Computed values

At the r²SCAN level, Zr-for-Ti substitution at the (113) twin interface in TiSi2 with the C54 structure (one solute atom per 0.72 nm², substituted for Ti lying 2.0 Å from the boundary plane, a and c taken as the shortest and longest axes) (remark: not checked against measurements) shows an energy change on moving the solute from a substitutional site in bulk TiSi2 to the segregation site of -0.07 eV.